[DFT (r2SCAN)] amorphous gallium zinc oxide (1:2 Ga:Zn) with one O replaced by F, site mean (remark: a learned potential made the glass; not checked against measurements): Fermi level, counted upwards from the conduction band minimum, at which the ion takes two electrons and parts into a neutral O vacancy and a distant ion (charge +1) = 0.46 eV
[hybrid DFT (HSE06)] amorphous indium zinc oxide (1:2 In:Zn) with one O replaced by F, oxygen site, original nearest neighbors: Zn 1.99 Å, In 2.17 Å, In 2.19 Å, In 2.35 Å (remark: a learned potential made the glass; not checked against measurements; one site in one model): Fermi level, counted upwards from the conduction band minimum, at which the ion takes two electrons and parts into a neutral O vacancy and a distant ion (charge +1) = 1.25 eV
[DD-PBE0] F on O's site in amorphous InGaZnO4 (cooled at 3 K/ps), at an O site originally bonded to Ga at 1.89 Å, Ga at 1.89 Å, Ga at 1.92 Å (remark: a learned potential made the glass; not checked against measurements; one site in one model; includes a lasting rearrangement of the glass): Fermi level, counted upwards from the conduction band minimum, at which the ion takes two electrons and parts into a neutral O vacancy and a distant ion (charge +1) = 0.54 eV
[DD-PBE0] O-site Cl dopant in amorphous InGaZnO (In/Ga/Zn = 5/1/6), threefold O site in the pristine host, with Ga at 1.82 Å and In at 2.13 and 2.19 Å (remark: a learned potential made the glass; not checked against measurements; one site in one model): Fermi level, counted upwards from the conduction band minimum, at which the ion takes two electrons and parts into a neutral O vacancy and a distant ion (charge +1) = 0.39 eV
[HISS] O-site F dopant in amorphous InGaZnO (In/Ga/Zn = 3/1/1), 3-fold O site, pre-defect bonds to In of 2.03/2.06/2.09 Å (remark: a learned potential made the glass; not checked against measurements; one site in one model): Fermi level, counted upwards from the conduction band minimum, at which the ion takes two electrons and parts into a neutral O vacancy and a distant ion (charge +1) = 0.44 eV
[HISS] F on O's site in amorphous In-Zn oxide (In:Zn = 1:5), at an O site originally bonded to Zn at 1.95 Å, Zn at 1.96 Å, Zn at 1.96 Å, Zn at 2.01 Å (remark: a learned potential made the glass; not checked against measurements; one site in one model): Fermi level, counted upwards from the conduction band minimum, at which the ion takes two electrons and parts into a neutral O vacancy and a distant ion (charge +1) = 0.30 eV
[hybrid DFT (HSE06)] fluorine substituting for oxygen in amorphous In2O3, at an O site with original In–O bond lengths of 2.15, 2.17, 2.20 and 2.33 Å (remark: a learned potential made the glass; not checked against measurements; one site in one model): Fermi level, counted upwards from the conduction band minimum, at which the ion takes two electrons and parts into a neutral O vacancy and a distant ion (charge +1) = 0.90 eV
[HISS] O-site Cl dopant in amorphous InGaZnO (In/Ga/Zn = 4/1/1), at an O site with original In–O bond lengths of 2.12, 2.15, 2.17 and 2.20 Å (remark: a learned potential made the glass; not checked against measurements; one site in one model; includes a lasting rearrangement of the glass): Fermi level, counted upwards from the conduction band minimum, at which the ion takes two electrons and parts into a neutral O vacancy and a distant ion (charge +1) = 1.00 eV
[HSE06 (relaxed in HSE06)] Cl on O's site in amorphous In-Ga-Zn oxide (In:Ga:Zn = 2:3:1), at an O site originally bonded to Ga at 1.84 Å, Ga at 1.87 Å, In at 2.07 Å (remark: a learned potential made the glass; not checked against measurements; one site in one model; includes a lasting rearrangement of the glass; the glass itself moved as HSE06 relaxed it): Fermi level, counted upwards from the conduction band minimum, at which the ion takes two electrons and parts into a neutral O vacancy and a distant ion (charge +1) = -0.08 eV